Formula; Symmetry; System; Method; Remark; Result
Ti₂PdAu; Fm3̄m; -; r²SCAN; -; calculated Eg 0.00 eV
RbClF; I4/mmm; -; r²SCAN; -; volume 24.7 Å^3/atom
Ti₃ReNi₂; P4/mmm; -; GGA-PBEsol; -; "electronic DOS in a window of about ±0.4 eV centered on the Fermi energy 0.994 states/eV per atom; maximum phonon frequency at Γ (simulation cell) 307.2 cm^-1"
ScAl₂N₃; P3m1; under an applied pressure of 4 GPa; HSE; -; calculated minimum vertical band gap 4.275 eV
Zr₂Co₂Cu; Immm; -; GGA-PBEsol; -; Debye temperature (elastic) 294.2 K
CuCdSn2Sb4; I-4; -; GGA-PBEsol; without LO-TO splitting; highest phonon wavenumber at q = 0 (without LO–TO splitting) 202 cm^-1
Sc₂Ga₃N₅; Imm2; cell parameters taken from Sc₂Al₃N₅; DD-r²SCANH; -; calculated Eg 4.06 eV
SiSn; P6̄m2; +2% (0001) biaxial strain; TM; -; calculated Eg 0.00 eV